Calculated properties

Crystal; System; Method; Q_Bader of Hf (ground state) [e]; Final-state Bader charge of Hf, including the core-hole charge [e]
OH-terminated m-HfO2(-111) (terminal OH: 2.3 nm⁻², bridging OH: 2.3 nm⁻²); "surface Hf atom (bonded to 6 O, and to C and Zn of the adsorbate; 1.6 Å below the adsorbate-free surface's top heavy atom) beside intact adsorbed ZnMe2, adsorbed at an areal density of 0.76/nm²"; r²SCAN on r²SCAN+rVV10 geometries; 2.62; 2.72